ScAsTe (Pnma) was studied in CAM-B3LYP, where its calculated band gap equals 2.64 eV.
Within HSE06, Sr2NiRu3Ge4 (C222) is found to have a calculated band gap of 0.00 eV.